r2SCAN+rVV10 predicts that a tetragonal Ba4PdAs2(001) slab (I-42d) has a specific surface energy of 0.69 J/m².